Calculated properties

With HSE06 on r²SCAN geometries, we obtain for CdS (P63mc) (wurtzite structure, in tension along [0001], other stresses relaxed) (remark: the same calculation in r2SCAN missed its lab check) an ideal tensile strength (estimated at r2SCAN's peak strain) of 10.0 GPa.
With DD-PBE0 on r²SCAN geometries, we obtain for an Ag atom inserted into amorphous Ga2O3 (in charge state +2, E_F = (E_VBM + E_CBM)/2, averaged over the most favourable site per cell) (remark: not checked against measurements; a learned potential made the glass) a solution energy (against a free Ag atom) of -1.71 eV.
With PBEsol on HSE06 geometries, we obtain for a pair made of aluminum substituting for silicon and aluminum substituting for silicon (Al_Si–Al_Si) in 4H-silicon carbide (4H polytype, charge -1, spin 1/2, on the hexagonal site of Si and the hexagonal site of Si, about Cs symmetry, nucleus: Si with 4 C at 1.83 to 1.90 Å, 1.83 Å from the atom with the most spin, mean of 2 alike) a net spin on the atom (in its Voronoi cell) of 0.004 electrons.
Calculations on an H atom (neighbours Ga at 1.54 Å (which has 3 O), Ga at 1.93 Å (4 O); nearest O at 2.38 and 2.50 Å) at an O vacancy with one H 2.9 Å away (charge 0; as H on metal; the missing O was bonded to 3 Ga; the metals nearest to the vacant site are Ga at 1.4 Å, Ga at 1.8 Å, Ga at 2.6 Å, Ga at 3.4 Å and Ga at 3.5 Å) in amorphous Ga2O3 with DFT-r2SCAN (remark: a learned potential made the glass; this form is never the stable one in HSE06) yield a net s spin on the atom (in its PAW sphere) of 0.001 electrons.
Calculations on CO on the clean TiO2-terminated tetragonal SrTiO3(001) surface (adsorbed without dissociation, 0.83/nm²) with RPBE-D3//r²SCAN+rVV10 (remark: its spin isn't that in which it was relaxed; the gap nearly closes, so it's sensitive to the cell and method; the real surface's reconstruction is left out; a bond of the surface opens) yield an adsorption energy (negative if bound) of -0.78 eV.
With r²SCAN+rVV10, we obtain for the reaction Si-O + HBr → Si-Br + H-O of one molecule with one Si-O bond in amorphous silicon oxycarbide with 9% C and no H (modelled as Si42C10O64) (at one 1.67 Å bond picked for a low product, with the attacked Si bonded to 4 O, and the leaving O to 2 Si at an angle of 133° to the bond, in the product) (remark: the glass is a bond-switching model) a distance from the attacked Si to the leaving O of 3.08 Å, a distance from the attacked Si to the molecule's Br of 2.22 Å, a distance from the molecule's Br to the transferred H of 2.62 Å and a distance from the leaving O to the transferred H of 0.96 Å.
With r²SCAN+rVV10, we obtain for an isolated (0001)-oriented La2O3 film with 6 cation layers, taken from the hexagonal P-3m1 structure (p(2×2), bare surfaces, 1 Al_La per 53 Å² cell in the first subsurface cation layer, hkl on a = 3.9, b = 3.9, c = 6.1 Å) (remark: not checked against measurements) a mean effective coordination number of Al of 4.0, a mean bond length of Al of 1.808 Å, a mean Bader charge of Al of 2.46 e and a mean change in the bond vectors far from the dopants of 0.03 Å.
Calculations on an O atom (bonded to 3 In and 1 Ga; 3.84 Å from the defect) at interstitial H (charge -1; as a hydroxyl; nearest metals In at 2.4 Å, In at 2.6 Å, In at 2.8 Å, In at 2.8 Å and In at 3.5 Å) in amorphous InGaO_x (In/Ga = 3/1) with HSE06 on r²SCAN geometries (remark: such values missed their lab check; a learned potential made the glass; it may ionize in a larger cell; metals trap two of the electrons, and in HSE06 such forms are almost never as stable as charge +1; includes a lasting rearrangement of the glass) yield a quadrupole coupling C_Q of ¹⁷O of 2.14 MHz.